First-principles data

Compound  System  Theory  Remark  Result
gaseous CoF(OH)  name: fluoro(hydroxo)cobalt  ωB97M-V//ωB97X-D3(BJ)  -  Co 3d share of the extra electron's orbital in the relaxed anion 50 %; Co 4s share of the extra electron's orbital in the relaxed anion 46 %; root-mean-square radius of the extra electron's orbital in the relaxed anion 1.5 Å
CCHC(C)O adsorbed on Ru(10-15)  -  r2SCAN+rVV10//rev-vdW-DF2  the same calculation in rev-vdW-DF2 missed its lab check  formation energy (against CH4(g), H2O(g) and H2(g)) 4.25 eV
bare monoclinic HfO2(001)  ordered monolayer of the sulfonic acid C18H38O3S (R-SO3H → RSO3* + H*, R = octadecyl, H* on a surface anion), 3.79 molecules per nm², 1 per cell  rev-vdW-DF2  this kind of calculation missed its lab check; such changes were mostly too negative  change in work function on coating (the step in the vacuum level, with no band bending) -1.28 eV
NH3 adsorbed on Mo(110) precovered with 1.7 PhEt per nm²  1.75 nm² cell, PhEt: ethylbenzene  rev-vdW-DF2  this method missed its lab check on clean surfaces; the search may have missed a lower arrangement of the layer  adsorption energy (negative if bound) -0.84 eV